Relaxed structures from a DFT study of Zn on Si's site near the interface of amorphous SiO2 on amorphous InGaZnO4

They can include metastable forms and reference structures, such as a clean host or a free molecule. Learned potentials proposed many of the starting structures, and made any amorphous part.

A periodic cell (Ga20In20O150Si34Zn21, charge -2), relaxed in HSE06:
245
Lattice="11 0 0 0 11 0 0 0 26.3236" pbc="T T T"
O 7.797 9.577 0.1
O 6.401 4.532 0.38
In 8.487 4.676 0.408
O 1.459 7.68 0.548
O 7.085 1.563 0.793
O 1.996 2.902 0.784
Zn 0.161 6.167 0.817
In 5.295 6.109 0.872
O 2.082 10.591 0.936
Ga 5.603 0.527 1.104
O 4.353 1.841 1.073
O 9.216 6.406 1.12
O 10.091 9.385 1.161
O 6.162 7.89 1.363
In 8.277 8.1 1.588
Ga 0.827 8.983 1.831
O 9.056 3.574 2.095
In 2.34 1.334 2.165
Zn 2.678 4.201 2.228
O 0.882 4.939 2.278
Zn 7.838 2.152 2.55
O 4.297 5.351 2.57
Zn 5.032 8.969 2.643
O 6.001 10.649 2.652
Ga 10.702 3.593 2.843
O 3.115 8.482 2.782
O 0.143 7.573 3.025
O 0.455 1.961 3.077
O 6.07 2.733 3.301
O 0.821 10.152 3.303
O 3.472 0.207 3.55
O 3.021 2.884 3.612
O 8.138 8.597 3.574
Ga 5.537 4.405 3.747
Zn 3.743 6.958 3.833
O 6.964 5.554 3.869
Zn 7.589 10.387 3.882
O 8.594 1.018 3.994
Zn 0.75 5.987 4.006
Ga 2.471 9.756 3.987
In 5.19 1.124 4.201
In 10.683 0.668 4.527
O 10.435 4.455 4.543
O 5.231 8.116 4.477
In 9.984 8.242 4.588
Zn 6.949 7.328 4.826
O 2.445 6.135 4.95
In 8.451 4.84 5.188
Ga 2.578 2.224 5.25
O 6.401 10.888 5.411
O 4.777 4.568 5.45
O 1.577 0.743 5.568
O 9.989 9.997 5.585
O 8.698 6.878 5.659
O 2.606 9.098 5.678
O 7.293 3.248 5.8
O 4.243 1.816 5.975
O 0.225 7.17 6.02
Zn 5.197 9.298 6.068
In 7.965 1.295 6.271
O 10.06 1.873 6.264
Ga 3.192 5.003 6.309
O 1.902 3.59 6.413
Zn 10.877 3.648 6.371
Ga 1.937 7.595 6.505
Ga 5.701 3.609 6.803
O 6.346 8.001 7.078
In 2.061 10.556 7.233
O 9.454 4.832 7.262
O 3.029 6.438 7.437
Ga 9.985 6.68 7.35
Zn 9.995 9.948 7.499
O 6.15 1.882 7.642
O 4.294 10.173 7.577
Ga 4.553 0.998 7.738
O 6.558 4.992 7.81
O 8.102 10.736 7.772
O 4.035 3.929 7.923
Ga 7.57 8.975 7.991
O 9.261 8.203 8.145
O 1.655 8.682 8.176
O 2.787 1.268 8.318
Zn 10.385 1.682 8.303
Ga 2.404 3.06 8.421
O 0.318 10.994 8.399
O 8.563 2.314 8.492
Zn 5.766 6.699 8.467
Ga 8.006 4.091 8.567
O 0.368 6.226 8.691
O 0.567 3.281 8.777
Ga 6.973 1.446 9.322
In 2.298 6.999 9.378
O 4.365 7.671 9.534
Ga 10.78 4.764 9.591
O 5.104 0.699 9.711
O 6.878 9.051 9.714
In 4.784 9.637 9.743
Zn 4.89 4.089 9.807
O 6.672 3.281 9.937
O 8.956 4.956 9.925
Zn 0.927 9.66 9.924
O 3.151 3.066 10.247
O 6.278 6.123 10.503
O 3.458 5.609 10.576
O 2.864 10.14 10.759
O 7.711 0.72 10.861
In 3.162 1.149 10.935
In 8.382 9.7 10.946
O 10.339 10.348 10.857
O 1.384 8.02 11.091
Ga 7.94 5.853 11.232
O 0.512 5.019 11.289
Ga 4.755 6.745 11.335
O 9.775 2.522 11.461
Zn 2.344 4.304 11.484
O 8.985 7.29 11.701
Ga 10.591 0.911 11.83
In 7.739 2.683 11.757
O 1.291 1.591 11.971
O 4.738 8.489 12.097
In 0.136 6.924 12.344
O 5.74 2.518 12.374
Zn 10.58 3.862 12.597
O 7.635 4.641 12.591
In 2.681 8.946 12.702
O 7.571 9.49 12.852
O 3.611 1.15 13.033
O 4.556 5.692 13.081
O 9.936 0.056 13.406
O 2.421 4.167 13.424
O 2.194 6.863 13.402
Si 5.11 1.548 13.538
Ga 5.743 9.206 13.545
Zn 8.511 7.907 13.557
O 5.915 0.139 13.674
Zn 7.897 0.231 13.709
O 10.269 5.513 13.669
O 10.407 8.396 13.714
O 1.371 10.143 13.783
In 5.97 4.211 13.865
Si 3.103 5.6 13.881
In 1.914 2.052 13.975
O 8.224 2.105 13.991
O 10.867 2.705 14.147
Si 10.832 9.892 14.15
O 6.652 7.774 14.429
O 4.059 9.253 14.519
O 5.096 2.545 14.78
Si 9.464 2.554 14.947
Si 9.759 5.443 15.196
O 8.656 6.637 15.426
O 9.069 4.024 15.516
O 6.359 5.291 15.498
O 3.402 5.546 15.472
Si 7.002 6.715 15.619
O 10.341 10.043 15.709
O 2.113 1.963 15.958
Si 4.027 9.689 16.088
O 9.701 1.564 16.199
O 0.018 5.625 16.174
O 5.339 10.602 16.312
O 7.862 10.787 16.449
Si 9.466 0.032 16.634
O 2.721 10.49 16.577
Si 3.582 5.019 16.992
O 4.207 8.416 17.046
O 4.455 3.692 17.119
O 6.622 7.342 17.054
Si 2.433 0.989 17.168
Si 6.491 0.147 17.274
O 6.281 1.728 17.525
O 2.089 4.761 17.59
Si 0.607 5.402 17.645
Si 5.207 7.439 17.841
O 4.372 6.074 17.931
O 3.724 1.417 18.073
Si 4.936 2.486 18.05
O 1.203 0.941 18.224
O 9.849 10.807 18.171
O 0.719 6.889 18.265
O 10.607 4.506 18.548
O 6.488 10.406 18.707
Si 10.86 0.705 19.066
O 5.655 7.98 19.297
O 10.061 2.073 19.395
O 5.31 3.052 19.527
O 2.664 8.145 19.567
Si 1.308 7.276 19.7
Si 10.333 3.592 19.857
Si 5.905 9.475 19.883
O 0.24 8.226 20.447
O 4.428 9.936 20.398
O 0.172 10.909 20.421
O 1.631 5.924 20.517
O 0.648 3.517 20.775
O 3.148 3.694 20.804
Si 4.753 3.78 20.849
O 9.148 4.215 20.776
O 5.09 5.367 20.905
Si 3.326 8.86 20.872
Si 1.823 4.489 21.231
O 6.871 9.488 21.158
Si 0.551 9.597 21.263
O 2.13 9.625 21.64
O 3.918 7.667 21.782
Si 4.905 6.435 22.11
O 5.319 3.089 22.191
O 6.278 0.696 22.33
Si 8.811 4.019 22.368
O 6.335 7.032 22.447
O 7.924 2.68 22.474
O 10.691 9.543 22.592
Si 6.745 10.184 22.637
O 1.852 4.753 22.815
Si 6.444 2.18 22.92
O 8.813 7.647 22.976
O 7.974 5.194 23.082
O 10.207 3.906 23.156
O 8.259 10.209 23.25
O 4.287 5.633 23.392
Si 7.563 6.715 23.442
Si 9.41 9.078 23.419
O 5.768 9.496 23.683
Si 2.851 5.189 23.991
O 6.371 2.166 24.532
O 2.198 6.499 24.699
O 0.714 2.669 24.816
Si 10.492 3.74 24.751
O 9.893 8.96 24.946
O 3.076 3.875 24.959
O 7.093 6.963 24.966
O 2.622 9.265 25.089
O 2.773 1.086 25.209
Zn 8.118 1.552 25.44
O 9.046 3.255 25.354
Si 2.156 2.594 25.53
In 5.992 8.716 25.536
O 10.77 5.052 25.609
Si 2.585 7.737 25.682
O 9.607 0.475 25.752
Si 3.028 10.624 25.933
O 4.139 7.407 26.076
Si 9.389 9.971 26.117
Zn 5.599 2.846 26.242
O 4.648 10.342 26.29

A periodic cell (Ga20In20O150Si34Zn21, charge -2), relaxed in HSE06:
245
Lattice="11 0 0 0 11 0 0 0 26.3236" pbc="T T T"
O 4.36 10.185 0.081
Si 9.63 10.089 0.171
Zn 8.896 2.153 0.374
O 10.135 0.605 0.453
O 1.904 2.324 0.543
O 6.869 4.627 0.645
Zn 0.338 5.87 0.556
O 1.648 7.377 0.559
O 8.038 9.965 0.602
O 4.264 4.068 0.733
O 1.817 10.261 0.664
O 7.07 1.733 0.777
In 5.242 5.9 0.951
O 9.491 6.253 0.995
O 6.456 7.686 1.008
O 10.326 9.011 1.141
In 0.902 0.852 1.625
In 8.448 7.864 1.562
Zn 2.697 3.747 1.732
Ga 7.452 0.335 1.813
O 9.175 3.409 1.856
Ga 1.091 8.678 1.936
O 0.981 4.745 2.099
Zn 4.245 10.056 2.061
Zn 7.376 3.877 2.42
O 6.011 10.622 2.691
O 2.881 8.8 2.815
Ga 10.63 3.681 2.854
O 4.457 5.859 2.858
O 0.704 10.313 3.111
O 0.38 2.044 3.229
O 5.839 2.929 3.224
O 0.293 7.494 3.172
O 3.468 0.424 3.346
O 8.573 0.409 3.3
O 8.192 8.344 3.531
O 3.043 3.387 3.678
Ga 4.734 4.289 3.746
O 7.243 5.348 3.747
Zn 1.057 5.841 3.793
Zn 3.805 7.379 3.86
In 5.325 1.143 4.079
Zn 7.398 9.975 4.141
Ga 2.289 10.216 4.109
In 10.402 0.59 4.45
O 10.435 4.51 4.52
Zn 6.878 7.084 4.52
O 5.372 8.236 4.599
In 9.96 8.014 4.656
Ga 2.548 2.243 5.022
O 2.493 6.293 4.984
In 8.419 4.791 5.345
O 1.601 0.681 5.367
O 6.476 0.018 5.48
O 9.97 9.875 5.524
O 4.778 4.698 5.554
O 2.485 9.172 5.635
O 4.229 1.828 5.794
O 8.599 6.828 5.802
O 7.218 3.159 5.856
O 9.907 1.825 6.135
O 0.178 7.165 6.161
Zn 5.217 9.18 6.209
O 1.876 3.545 6.338
Zn 10.867 3.579 6.303
Ga 3.13 5.033 6.32
Ga 1.917 7.598 6.455
In 7.843 1.288 6.582
Ga 5.66 3.648 6.823
In 1.98 10.542 7.214
O 9.457 4.735 7.318
O 6.296 7.982 7.312
Ga 9.958 6.617 7.446
Zn 9.984 9.824 7.447
Ga 4.47 0.991 7.48
O 2.97 6.449 7.47
O 4.304 10.174 7.587
O 6.009 1.878 7.784
O 8.16 10.614 7.814
O 3.972 3.912 7.921
O 6.548 4.951 7.872
Ga 7.584 8.896 8.143
O 2.774 1.246 8.175
O 1.651 8.698 8.211
Zn 10.297 1.638 8.348
O 9.274 8.138 8.281
O 0.249 10.989 8.316
Ga 2.362 3.011 8.393
O 8.469 2.253 8.531
Ga 7.969 4.045 8.645
Zn 5.763 6.652 8.581
O 0.521 3.202 8.752
O 0.352 6.156 8.761
In 2.272 6.977 9.393
Ga 6.701 1.489 9.548
Ga 10.779 4.679 9.633
O 4.317 7.668 9.613
Zn 4.799 4.085 9.811
O 6.866 9.122 9.84
In 4.752 9.633 9.774
O 5.021 0.669 9.939
Zn 0.926 9.641 9.927
O 6.606 3.322 10.029
O 8.951 4.886 9.988
O 3.079 3.01 10.225
O 6.32 6.198 10.542
O 3.517 5.553 10.594
O 2.805 10.14 10.798
O 10.368 10.418 10.843
O 7.687 0.798 10.951
In 3.185 1.134 11.038
In 8.4 9.809 10.982
O 1.384 7.993 11.094
O 0.552 4.972 11.306
Ga 7.962 5.866 11.271
Ga 4.768 6.755 11.37
O 9.816 2.528 11.49
Zn 2.378 4.272 11.515
O 9.031 7.276 11.72
In 7.792 2.735 11.848
Ga 10.651 0.931 11.882
O 1.332 1.636 12.053
O 4.747 8.509 12.137
In 0.143 6.902 12.332
O 5.78 2.54 12.448
Zn 10.656 3.836 12.641
O 7.635 4.678 12.648
In 2.694 8.94 12.717
O 7.616 9.518 12.889
O 3.653 1.159 13.116
O 4.593 5.725 13.106
O 9.974 0.052 13.421
O 2.216 6.878 13.399
O 2.478 4.193 13.47
Si 5.157 1.561 13.605
Zn 8.547 7.918 13.553
Ga 5.781 9.216 13.57
O 5.963 0.155 13.734
O 10.28 5.491 13.653
O 10.447 8.39 13.707
Zn 7.94 0.255 13.759
O 1.407 10.139 13.807
In 5.977 4.243 13.928
Si 3.141 5.644 13.906
In 1.975 2.09 14.049
O 8.288 2.127 14.062
O 10.924 2.7 14.201
Si 10.867 9.879 14.161
O 6.699 7.767 14.428
O 4.132 9.241 14.579
O 5.136 2.559 14.845
Si 9.533 2.561 15.023
Si 9.82 5.465 15.195
O 8.71 6.646 15.432
O 3.466 5.664 15.492
O 9.177 4.041 15.594
O 6.408 5.317 15.559
Si 7.063 6.741 15.641
O 10.36 10.013 15.711
O 2.149 2.016 16.025
O 0.126 5.744 16.088
Si 4.119 9.71 16.134
O 9.777 1.537 16.246
O 5.43 10.623 16.36
O 2.81 10.531 16.57
O 7.933 10.789 16.572
Si 9.542 0.001 16.684
Si 3.655 5.147 17.018
O 4.426 3.756 17.071
O 6.724 7.421 17.064
O 4.288 8.474 17.147
Si 2.536 1.016 17.192
Si 6.549 0.212 17.337
O 6.36 1.811 17.475
O 2.157 5.018 17.631
Si 0.635 5.541 17.592
Si 5.338 7.511 17.898
Si 5.008 2.576 17.98
O 4.537 6.121 17.967
O 3.842 1.457 18.059
O 10.02 10.715 18.188
O 1.35 0.912 18.279
O 0.557 7.005 18.281
O 10.66 4.512 18.362
O 6.487 10.555 18.814
Si 10.974 0.699 19.054
O 10.115 2.053 19.197
O 5.807 8.071 19.347
O 5.388 3.203 19.421
Si 10.387 3.568 19.643
O 2.585 8.081 19.619
Si 1.126 7.386 19.728
Si 5.896 9.583 19.958
O 3.167 4.175 20.4
O 4.356 9.91 20.353
O 0.273 0.067 20.497
O 9.133 4.123 20.484
O 0.145 8.436 20.461
O 0.71 3.5 20.559
O 1.255 6.043 20.6
Si 4.736 3.934 20.692
O 5.352 5.42 20.945
Si 3.316 8.8 20.881
Si 1.768 4.588 21.057
Si 0.596 9.734 21.329
O 6.744 9.701 21.312
O 2.166 9.589 21.694
O 3.981 7.63 21.781
O 4.914 3.036 22.002
Si 8.746 4.068 22.059
Si 4.986 6.417 22.168
O 7.509 3.083 22.281
O 6.1 0.882 22.637
O 8.42 5.557 22.568
O 1.872 4.628 22.654
O 6.335 7.094 22.675
O 10.812 9.783 22.708
Si 6.781 10.447 22.776
Si 6.132 2.477 22.944
O 10.088 3.627 22.853
O 8.804 8.099 22.972
O 8.365 10.682 23.082
O 4.288 5.504 23.328
Si 7.811 6.859 23.28
Si 9.414 9.518 23.429
Si 2.873 4.928 23.874
O 6.128 9.569 23.944
O 5.951 2.856 24.446
Si 10.44 3.55 24.428
O 0.567 2.39 24.606
O 2.92 3.512 24.683
O 2.253 6.171 24.722
O 2.655 0.744 24.942
O 7.657 6.689 24.864
O 2.583 8.941 24.901
O 9.771 9.566 24.994
O 9 3.186 25.118
Si 2.053 2.252 25.243
O 10.767 4.937 25.196
Si 2.673 7.457 25.612
In 5.839 8.755 25.719
Si 2.862 10.325 25.742
In 8.544 5.136 25.9
O 4.247 7.279 25.973
Zn 5.737 3.016 26.296

A periodic cell (Ga20In20O150Si35Zn20), relaxed in r2SCAN:
245
Lattice="11 0 0 0 11 0 0 0 26.3236" pbc="T T T"
O 7.055 1.675 0.143
Si 9.587 10.005 0.121
O 4.612 10.35 0.055
O 6.468 4.407 0.181
O 7.979 9.583 0.288
O 4.723 2.31 0.415
O 1.583 7.417 0.525
O 10.009 0.467 0.559
Zn 8.959 1.968 0.586
Zn 0.217 5.978 0.741
O 2.007 10.409 0.848
Ga 5.612 0.719 0.885
O 2.102 2.6 0.871
In 5.296 5.982 0.915
O 10.283 8.931 1.145
O 9.277 6.142 1.196
O 6.305 7.724 1.313
In 8.422 7.92 1.683
Ga 1.028 8.725 1.91
O 8.961 3.217 2.104
In 1.815 1.002 2.23
Zn 2.646 3.959 2.249
O 0.852 4.784 2.259
O 5.996 10.856 2.431
O 4.202 5.264 2.529
Zn 4.69 9.333 2.645
O 2.813 8.473 2.796
Ga 10.544 3.6 2.904
O 5.934 2.764 3.121
O 0.16 7.503 3.164
O 0.764 10.258 3.198
O 3.499 10.953 3.299
O 0.367 2.029 3.352
Zn 7.808 2.478 3.436
O 3.054 2.57 3.552
O 8.149 8.642 3.599
Ga 5.468 4.436 3.725
Zn 3.629 6.988 3.774
Zn 7.379 10.368 3.803
O 6.896 5.577 3.866
Zn 0.701 5.876 4.041
In 4.98 1.184 4.089
O 8.54 0.861 4.238
Ga 2.291 9.835 4.155
O 5.123 8.19 4.259
O 10.245 4.488 4.55
In 10.628 0.579 4.679
Zn 6.835 7.411 4.742
In 9.939 8.165 4.694
O 2.425 6.054 4.907
Ga 2.508 2.2 5.266
O 6.148 10.851 5.274
O 1.734 0.539 5.446
O 4.716 4.514 5.411
In 8.278 4.95 5.389
O 7.234 3.119 5.553
O 8.531 6.978 5.727
O 2.658 8.973 5.7
O 10.501 9.802 5.751
O 4.22 1.864 5.975
Zn 5.035 9.274 5.995
O 0.169 6.954 6.069
O 10.092 1.824 6.339
Ga 3.148 4.963 6.303
In 7.915 1.227 6.364
O 1.815 3.557 6.356
Zn 10.793 3.636 6.351
Ga 1.858 7.518 6.516
Ga 5.608 3.483 6.726
O 6.194 7.936 6.98
O 9.392 4.791 7.277
In 2.002 10.465 7.28
O 3.001 6.392 7.433
Ga 10.013 6.601 7.504
O 8.151 10.513 7.523
O 6.127 1.812 7.616
O 6.576 4.904 7.617
Zn 10.023 9.799 7.623
O 4.226 10.131 7.59
Ga 4.494 0.951 7.719
O 3.988 3.9 7.897
Ga 7.499 8.827 7.897
O 9.194 8.086 8.244
O 1.527 8.59 8.153
O 2.724 1.254 8.252
Zn 10.34 1.629 8.369
Ga 2.354 3.036 8.444
Zn 5.653 6.606 8.37
O 8.48 2.235 8.46
O 0.301 10.961 8.467
Ga 7.939 4.041 8.594
O 0.517 3.223 8.784
O 0.358 6.118 8.768
Ga 6.83 1.471 9.404
In 2.266 6.958 9.398
O 4.326 7.631 9.499
O 6.839 9.076 9.622
O 5.034 0.707 9.698
Ga 10.75 4.657 9.683
Zn 4.814 4.102 9.838
In 4.76 9.603 9.769
O 6.603 3.309 9.91
O 8.918 4.917 9.922
Zn 0.901 9.656 9.995
O 3.105 3.051 10.238
O 6.259 6.108 10.408
O 3.46 5.562 10.577
O 2.826 10.12 10.736
O 7.668 0.714 10.861
In 3.117 1.133 10.945
In 8.35 9.645 10.911
O 10.294 10.353 10.859
O 1.362 8.012 11.075
Ga 7.906 5.869 11.208
O 0.512 4.989 11.336
Ga 4.758 6.738 11.311
O 9.754 2.554 11.417
Zn 2.341 4.276 11.527
O 8.948 7.318 11.657
Ga 10.553 0.926 11.819
In 7.72 2.689 11.798
O 1.255 1.617 11.947
O 4.753 8.515 12.04
O 5.696 2.525 12.329
In 0.124 6.925 12.348
Zn 10.544 3.865 12.632
O 7.595 4.669 12.577
In 2.687 8.953 12.725
O 7.566 9.494 12.834
O 3.591 1.123 13.025
O 4.565 5.738 13.061
O 9.912 0.086 13.403
O 2.182 6.89 13.378
Si 5.094 1.55 13.512
O 2.443 4.192 13.455
Ga 5.746 9.212 13.533
O 5.913 0.147 13.649
Zn 8.502 7.91 13.551
Zn 7.892 0.236 13.695
O 10.219 5.53 13.657
O 10.394 8.418 13.681
O 1.358 10.189 13.746
In 5.951 4.235 13.893
Si 3.112 5.646 13.881
In 1.889 2.046 13.962
O 8.198 2.128 13.997
O 10.842 2.702 14.146
Si 10.822 9.914 14.131
O 6.641 7.766 14.395
O 4.07 9.233 14.521
O 5.092 2.543 14.76
Si 9.444 2.566 14.971
Si 9.749 5.473 15.205
O 8.652 6.673 15.436
O 9.07 4.045 15.533
O 6.36 5.316 15.53
O 3.433 5.679 15.467
Si 6.995 6.751 15.627
O 10.362 10.049 15.694
O 2.167 2.076 15.927
O 0.038 5.678 16.142
Si 4.045 9.713 16.09
O 9.687 1.562 16.209
O 5.388 10.589 16.296
O 2.75 10.572 16.509
O 7.897 10.742 16.51
Si 9.498 0.019 16.653
O 4.466 3.764 17
Si 3.62 5.114 16.98
O 6.62 7.434 17.04
Si 2.491 1.074 17.116
O 4.182 8.479 17.114
Si 6.513 0.176 17.273
O 6.338 1.78 17.396
O 2.128 4.867 17.579
Si 0.625 5.453 17.619
Si 5.002 2.566 17.911
Si 5.233 7.518 17.881
O 3.801 1.481 18.006
O 4.439 6.119 17.962
O 1.254 1.055 18.154
O 9.955 10.785 18.173
O 0.667 6.919 18.301
O 10.648 4.493 18.484
O 6.443 10.546 18.768
Si 10.949 0.745 19.025
O 5.72 8.08 19.331
O 10.069 2.067 19.354
O 5.412 3.191 19.357
O 2.659 8.038 19.656
Si 10.404 3.576 19.792
Si 1.207 7.32 19.751
Si 5.87 9.592 19.937
O 0.396 0.024 20.385
O 3.197 4.089 20.425
O 0.184 8.374 20.42
O 4.351 9.947 20.403
Si 4.782 3.92 20.636
O 0.742 3.467 20.685
O 9.237 4.215 20.736
O 1.346 6.01 20.691
O 5.354 5.417 20.913
Si 3.344 8.796 20.923
Si 1.835 4.539 21.139
Si 0.612 9.698 21.258
O 6.757 9.72 21.282
O 2.155 9.53 21.734
O 4.059 7.652 21.829
O 5.065 3.02 21.945
Si 5.052 6.421 22.15
Si 8.87 4.005 22.3
O 7.684 2.919 22.39
O 6.471 7.031 22.572
O 10.717 9.804 22.558
O 2.014 4.539 22.744
O 6.105 0.818 22.797
Si 6.745 10.333 22.805
Si 6.227 2.411 22.874
O 10.204 3.565 23.097
O 8.395 5.355 23.09
O 8.901 7.959 23.138
O 8.298 10.521 23.243
O 4.41 5.532 23.372
Si 7.799 6.826 23.431
Si 9.475 9.446 23.474
Si 2.958 5.058 23.935
O 5.983 9.414 23.875
O 5.974 2.96 24.38
O 2.288 6.388 24.59
Si 10.53 3.629 24.686
O 0.755 2.618 24.956
O 3.077 3.814 25.011
O 7.433 6.808 25.035
O 10.047 9.55 24.965
O 2.7 9.111 25.056
O 2.789 0.96 25.184
O 10.702 5.118 25.332
O 9.097 3.211 25.407
Si 2.254 2.478 25.577
Si 2.673 7.571 25.631
In 6.146 8.704 25.74
In 8.478 5.154 25.942
Si 2.998 10.49 25.891
Si 6.034 2.894 25.98
O 4.246 7.295 26.039
